Within HSE06+D4, monoclinic Be<sub>2</sub>AlGa<sub>3</sub>O<sub>8</sub> [#6] (remark: doubtful: it includes the strain energy of another functional's geometry) is found to have an energy of mixing from BeGa2O4 and BeAl2O4 in the P21/m structure of 5.827 meV/atom.